{"compound": "aqueous conversion of [Cu(CH4N2O)(H2O)5]²⁺ (octahedral, doublet, ligand bound by 1 carbonyl O) to [Cu(CH4N2O)(H2O)4]²⁺ (square pyramidal, doublet, ligand bound by 1 carbonyl O)", "system": "balanced by liquid water; ligand, in any protonation state: urea", "method": "LC-ωPBE-D3(BJ)/SMD//B3LYP-D4 with no outer waters", "remark": "not checked against measurements", "Gibbs energy change under standard-state conditions at 25 °C [kJ/mol]": 1.5}
{"compound": "aqueous conversion of [SnCl(OH)(H2O)2] (seesaw, singlet) to [SnCl(OH)(H2O)] (trigonal pyramidal, singlet)", "system": "H₂O(l) used to balance the equation", "method": "LC-ωPBE-D3(BJ)/SMD//B3LYP-D4 with no outer waters", "remark": "not checked against measurements", "Gibbs energy change under standard-state conditions at 25 °C [kJ/mol]": -8.2}
{"compound": "aqueous conversion of [FeF(H2O)5]⁺ (octahedral, quintet) to [FeF(H2O)4]⁺ (trigonal bipyramidal, quintet)", "system": "H₂O(l) used to balance the equation", "method": "ωB97M-V/SMD//B3LYP-D4 with no outer waters", "remark": "not checked against measurements", "Gibbs energy change under standard-state conditions at 25 °C [kJ/mol]": 11.4}
{"compound": "aqueous conversion of [Zn(C2H8N2)(H2O)4]²⁺ (octahedral, singlet, ligand bound by 2 amine N) to [Zn(C2H8N2)(H2O)2]²⁺ (tetrahedral, singlet, ligand bound by 2 amine N)", "system": "balanced by liquid water; ligand, in any protonation state: ethylenediamine", "method": "PBE0-D3(BJ)/SMD//B3LYP-D4 with no outer waters", "remark": "not checked against measurements", "Gibbs energy change under standard-state conditions at 25 °C [kJ/mol]": 8.2}
{"compound": "the aqueous conversion of [PbF(H2O)3]⁺ (distorted seesaw, singlet) to [PbF(H2O)4]⁺ (square pyramidal, singlet)", "system": "balanced by liquid water", "method": "r2SCAN-D4/SMD//B3LYP-D4 with no outer waters", "remark": "not checked against measurements", "Gibbs energy change under standard-state conditions at 25 °C [kJ/mol]": 7.6}
{"compound": "aqueous conversion of [Sc(H3SiO4)(H2O)5]²⁺ (octahedral, singlet, ligand bound by 1 O, protonated at O ×3) to [Sc(H3SiO4)(H2O)6]²⁺ (capped octahedral, singlet, ligand bound by 1 O, protonated at O ×3)", "system": "balanced by liquid water; ligand, in any protonation state: silicate", "method": "ωB97M-V/SMD//B3LYP-D4 with 12 explicit outer waters and a learned potential's vibrations", "remark": "not checked against measurements; unsure by about 10 kJ/mol", "Gibbs energy change under standard-state conditions at 25 °C [kJ/mol]": 13.0}
{"compound": "aqueous conversion of [Mn(HPO4)(H2O)5] (octahedral, sextet, ligand bound by 1 phosphoryl O, protonated at phosphoryl O) to [Mn(HPO4)(H2O)4] (octahedral, sextet, ligand bound by 2 phosphoryl O, protonated at phosphoryl O)", "system": "balanced by liquid water; ligand, in any protonation state: phosphate", "method": "r2SCAN-D4/SMD//B3LYP-D4 with no outer waters", "remark": "not checked against measurements", "Gibbs energy change under standard-state conditions at 25 °C [kJ/mol]": 10.6}
{"compound": "aqueous conversion of [RuF(OH)(H2O)4]²⁺ (octahedral, triplet) to [RuF(OH)(H2O)4]²⁺ (octahedral, singlet)", "method": "r2SCAN-D4/SMD//B3LYP-D4 with no outer waters", "remark": "not checked against measurements", "Gibbs energy change under standard-state conditions at 25 °C [kJ/mol]": 46.1}
{"compound": "the aqueous conversion of [Ga(C4H4O5)(H2O)3]⁺ (octahedral, singlet, ligand bound by 1 alcohol OH and 2 carboxyl O, protonated at coordinated alcohol O) to [Ga(C4H4O5)(H2O)4]⁺ (octahedral, singlet, ligand bound by 1 alcohol O and 1 carboxyl O, protonated at carboxyl O)", "system": "balanced by liquid water; ligand, in any protonation state: L-malate", "method": "LC-ωPBE-D3(BJ)/SMD//B3LYP-D4 with no outer waters", "remark": "not checked against measurements", "Gibbs energy change under standard-state conditions at 25 °C [kJ/mol]": 7.9}
{"compound": "aqueous conversion of [Ni(C3H2O4)2(H2O)2]²⁻ (octahedral, triplet, ligand bound by 4 carboxyl O) to [Ni(C3H2O4)2(H2O)3]²⁻ (octahedral, triplet, ligand bound by 3 carboxyl O)", "system": "balanced by liquid water; ligand, in any protonation state: malonate", "method": "LC-ωPBE-D3(BJ)/SMD//B3LYP-D4 with no outer waters", "remark": "not checked against measurements", "Gibbs energy change under standard-state conditions at 25 °C [kJ/mol]": 28.5}
{"compound": "aqueous conversion of [Fe(C6H4O2)(H2O)4] (octahedral, quintet, ligand bound by 2 phenolic O) to [Fe(C6H5O2)(OH)(H2O)2] (trigonal bipyramidal, quintet, ligand bound by 1 phenolic O and 1 phenolic OH, protonated at coordinated phenolic O)", "system": "balanced by liquid water; ligand, in any protonation state: catecholate", "method": "LC-ωPBE-D3(BJ)/SMD//B3LYP-D4 with no outer waters", "remark": "not checked against measurements", "Gibbs energy change under standard-state conditions at 25 °C [kJ/mol]": -1.0}
{"compound": "aqueous conversion of [In(C2H2O2S)(H2O)4]⁺ (distorted octahedral, singlet, ligand bound by 1 carboxyl O and 1 thiol S) to [In(C2H2O2S)(H2O)5]⁺ (pentagonal bipyramidal, singlet, ligand bound by 1 carboxyl O and 1 thiol S)", "system": "balanced by liquid water; ligand, in any protonation state: thioglycolate", "method": "PBE0-D3(BJ)/SMD//B3LYP-D4 with no outer waters", "remark": "not checked against measurements", "Gibbs energy change under standard-state conditions at 25 °C [kJ/mol]": 26.5}
{"compound": "aqueous conversion of [Fe(C3H2O4)(H2O)4]⁺ (octahedral, sextet, ligand bound by 2 carboxyl O) to [Fe(C3H3O4)(OH)(H2O)3]⁺ (octahedral, sextet, ligand bound by 2 carboxyl O, protonated at carboxyl O)", "system": "balanced by liquid water; ligand, in any protonation state: malonate", "method": "PBE0-D3(BJ)/SMD//B3LYP-D4 with no outer waters", "remark": "not checked against measurements", "Gibbs energy change under standard-state conditions at 25 °C [kJ/mol]": 21.6}
{"compound": "aqueous conversion of [Zr(H3SiO4)(OH)3(H2O)2] (distorted octahedral, singlet, ligand bound by 1 O, protonated at O ×3) to [Zr(H3SiO4)(OH)3(H2O)] (trigonal bipyramidal, singlet, ligand bound by 1 O, protonated at O ×3)", "system": "balanced by liquid water; ligand, in any protonation state: silicate", "method": "r2SCAN-D4/SMD//B3LYP-D4 with no outer waters", "remark": "not checked against measurements", "Gibbs energy change under standard-state conditions at 25 °C [kJ/mol]": 11.8}
{"compound": "aqueous conversion of [Ga(C2H3O2)(H2O)5]²⁺ (octahedral, singlet, ligand bound by 1 carboxyl O) to [Ga(C2H3O2)(H2O)4]²⁺ (octahedral, singlet, ligand bound by 2 carboxyl O)", "system": "balanced by liquid water; ligand, in any protonation state: acetate", "method": "PBE0-D3(BJ)/SMD//B3LYP-D4 with no outer waters", "remark": "not checked against measurements", "Gibbs energy change under standard-state conditions at 25 °C [kJ/mol]": 16.5}
{"compound": "the aqueous conversion of [Sc(C5H7O2)(H2O)5]²⁺ (capped trigonal prismatic, singlet, ligand bound by 2 carbonyl O) to [Sc(C5H7O2)(H2O)6]²⁺ (square antiprismatic, singlet, ligand bound by 2 carbonyl O)", "system": "balanced by liquid water; ligand, in any protonation state: acetylacetonate", "method": "r2SCAN-D4/SMD//B3LYP-D4 with no outer waters", "remark": "not checked against measurements", "Gibbs energy change under standard-state conditions at 25 °C [kJ/mol]": 8.8}
{"compound": "aqueous conversion of [Zn(C2O4)(OH)(H2O)2]⁻ (distorted trigonal bipyramidal, singlet, ligand bound by 2 carboxyl O) to [Zn(C2O4)(OH)(H2O)3]⁻ (octahedral, singlet, ligand bound by 2 carboxyl O)", "system": "balanced by liquid water; ligand, in any protonation state: oxalate", "method": "ωB97M-V/SMD//B3LYP-D4 with no outer waters", "remark": "not checked against measurements", "Gibbs energy change under standard-state conditions at 25 °C [kJ/mol]": 11.4}
{"compound": "aqueous conversion of [WO(C2H2O3)(OH)2(H2O)] (distorted octahedral, singlet, ligand bound by 1 alcohol O and 1 carboxyl O) to [WO2(C2H3O3)(OH)(H2O)] (octahedral, singlet, ligand bound by 1 alcohol OH and 1 carboxyl O, protonated at coordinated alcohol O)", "system": "balanced by liquid water; ligand, in any protonation state: glycolate", "method": "PBE0-D3(BJ)/SMD//B3LYP-D4 with no outer waters", "remark": "not checked against measurements", "Gibbs energy change under standard-state conditions at 25 °C [kJ/mol]": 14.4}
{"compound": "aqueous conversion of [Co(C6H4O2)(H2O)4] (octahedral, quartet, ligand bound by 2 phenolic O) to [Co(C6H5O2)(OH)(H2O)2] (trigonal bipyramidal, quartet, ligand bound by 1 phenolic O and 1 phenolic OH, protonated at coordinated phenolic O)", "system": "balanced by liquid water; ligand, in any protonation state: catecholate", "method": "r2SCAN-D4/SMD//B3LYP-D4 with no outer waters", "remark": "not checked against measurements", "Gibbs energy change under standard-state conditions at 25 °C [kJ/mol]": 16.6}
{"compound": "aqueous conversion of [Hf(C2O4)(OH)3(H2O)]⁻ (distorted octahedral, singlet, ligand bound by 2 carboxyl O) to [Hf(C2O4)(OH)3(H2O)2]⁻ (pentagonal bipyramidal, singlet, ligand bound by 2 carboxyl O)", "system": "balanced by liquid water; ligand, in any protonation state: oxalate", "method": "PBE0-D3(BJ)/SMD//B3LYP-D4 with no outer waters", "remark": "not checked against measurements", "Gibbs energy change under standard-state conditions at 25 °C [kJ/mol]": 29.4}
{"compound": "aqueous conversion of [Ga(CHN4)(H2O)5]²⁺ (octahedral, singlet, ligand bound by 1 ring N) to [Ga(CH2N4)(OH)(H2O)4]²⁺ (octahedral, singlet, ligand bound by 1 ring N, protonated at ring N)", "system": "balanced by liquid water; ligand, in any protonation state: tetrazolate", "method": "ωB97M-V/SMD//B3LYP-D4 with 12 explicit outer waters and a learned potential's vibrations", "remark": "not checked against measurements; unsure by about 10 kJ/mol", "Gibbs energy change under standard-state conditions at 25 °C [kJ/mol]": 28.0}
{"compound": "aqueous conversion of [Ti(C2H3O2)(OH)3(H2O)] (distorted octahedral, singlet, ligand bound by 2 carboxyl O) to [Ti(C2H3O2)(OH)3] (trigonal bipyramidal, singlet, ligand bound by 2 carboxyl O)", "system": "balanced by liquid water; ligand, in any protonation state: acetate", "method": "r2SCAN-D4/SMD//B3LYP-D4 with no outer waters", "remark": "not checked against measurements", "Gibbs energy change under standard-state conditions at 25 °C [kJ/mol]": 6.6}
{"compound": "aqueous conversion of [Mo(OH)5(H2O)]⁻ (distorted octahedral, triplet) to [Mo(OH)5]⁻ (trigonal bipyramidal, triplet)", "system": "H₂O(l) used to balance the equation", "method": "LC-ωPBE-D3(BJ)/SMD//B3LYP-D4 with no outer waters", "remark": "not checked against measurements", "Gibbs energy change under standard-state conditions at 25 °C [kJ/mol]": -15.7}
{"compound": "aqueous conversion of [Cu(C5H7O2)(H2O)] (distorted T-shaped, singlet, ligand bound by 2 carbonyl O) to [Cu(C5H7O2)(H2O)2] (T-shaped, singlet, ligand bound by 1 C)", "system": "balanced by liquid water; ligand, in any protonation state: acetylacetonate", "method": "LC-ωPBE-D3(BJ)/SMD//B3LYP-D4 with no outer waters", "remark": "not checked against measurements", "Gibbs energy change under standard-state conditions at 25 °C [kJ/mol]": 21.9}
{"compound": "aqueous conversion of [Ti(C4H4O6)(OH)2(H2O)2] (distorted octahedral, singlet, ligand bound by 1 alcohol O and 1 carboxyl O, protonated at alcohol O and carboxyl O) to [Ti(C4H3O6)(OH)(H2O)2] (octahedral, singlet, ligand bound by 1 alcohol O and 2 carboxyl O, protonated at alcohol O)", "system": "balanced by liquid water; ligand, in any protonation state: L-tartrate", "method": "r2SCAN-D4/SMD//B3LYP-D4 with no outer waters", "remark": "not checked against measurements", "Gibbs energy change under standard-state conditions at 25 °C [kJ/mol]": 3.7}
{"compound": "aqueous conversion of [Co(C3H6NO2)(H2O)4]⁺ (octahedral, quartet, ligand bound by 1 amine N and 1 carboxyl O) to [Co(C3H6NO2)(H2O)3]⁺ (trigonal bipyramidal, quartet, ligand bound by 1 amine N and 1 carboxyl O)", "system": "balanced by liquid water; ligand, in any protonation state: L-alaninate", "method": "LC-ωPBE-D3(BJ)/SMD//B3LYP-D4 with no outer waters", "remark": "not checked against measurements", "Gibbs energy change under standard-state conditions at 25 °C [kJ/mol]": 12.0}
{"compound": "aqueous conversion of [In(NH3)2(H2O)4]³⁺ (octahedral, singlet) to [In(NH3)2(H2O)5]³⁺ (pentagonal bipyramidal, singlet)", "system": "H₂O(l) used to balance the equation", "method": "ωB97M-V/SMD//B3LYP-D4 with no outer waters", "remark": "not checked against measurements", "Gibbs energy change under standard-state conditions at 25 °C [kJ/mol]": 9.5}
{"compound": "aqueous conversion of [Cu(C2HO4)(H2O)2] (roughly seesaw, singlet, ligand bound by 2 carboxyl O, protonated at carboxyl O) to [Cu(C2HO4)(H2O)] (T-shaped, singlet, ligand bound by 2 carboxyl O, protonated at carboxyl O)", "system": "balanced by liquid water; ligand, in any protonation state: oxalate", "method": "ωB97M-V/SMD//B3LYP-D4 with no outer waters", "remark": "not checked against measurements", "Gibbs energy change under standard-state conditions at 25 °C [kJ/mol]": -3.2}
{"compound": "aqueous conversion of [Sb(HPO4)(OH)2(H2O)]⁻ (seesaw, singlet, ligand bound by 1 phosphoryl O, protonated at phosphoryl O) to [Sb(HPO4)(OH)2]⁻ (trigonal pyramidal, singlet, ligand bound by 1 phosphoryl O, protonated at phosphoryl O)", "system": "balanced by liquid water; ligand, in any protonation state: phosphate", "method": "ωB97M-V/SMD//B3LYP-D4 with no outer waters", "remark": "not checked against measurements", "Gibbs energy change under standard-state conditions at 25 °C [kJ/mol]": -6.1}
{"compound": "aqueous conversion of [WO(C6H4O2)(C6H5O2)(OH)] (distorted octahedral, singlet, ligand bound by 3 phenolic O and 1 phenolic OH, protonated at coordinated phenolic O) to [WO(C6H4O2)(C6H5O2)(OH)(H2O)] (octahedral, singlet, ligand bound by 3 phenolic O, protonated at phenolic O)", "system": "balanced by liquid water; ligand, in any protonation state: catecholate", "method": "ωB97M-V/SMD//B3LYP-D4 with no outer waters", "remark": "not checked against measurements", "Gibbs energy change under standard-state conditions at 25 °C [kJ/mol]": 12.8}
{"compound": "the aqueous conversion of [TiO(H3SiO4)(OH)2]⁻ (tetrahedral, singlet, ligand bound by 1 O, protonated at O ×3) to [Ti(H3SiO4)(OH)4]⁻ (trigonal bipyramidal, singlet, ligand bound by 1 O, protonated at O ×3)", "system": "balanced by liquid water; ligand, in any protonation state: silicate", "method": "ωB97M-V/SMD//B3LYP-D4 with no outer waters", "remark": "not checked against measurements", "Gibbs energy change under standard-state conditions at 25 °C [kJ/mol]": 15.6}
{"compound": "aqueous conversion of [In(C2H4N4)(OH)(H2O)4]²⁺ (octahedral, singlet, ligand bound by 1 ring N, protonated at ring N) to [In(C2H4N4)(OH)(H2O)5]²⁺ (pentagonal bipyramidal, singlet, ligand bound by 1 ring N, protonated at ring N)", "system": "balanced by liquid water; ligand, in any protonation state: 3-amino-1,2,4-triazole", "method": "ωB97M-V/SMD//B3LYP-D4 with 12 explicit outer waters and a learned potential's vibrations", "remark": "not checked against measurements; unsure by about 10 kJ/mol", "Gibbs energy change under standard-state conditions at 25 °C [kJ/mol]": 34.0}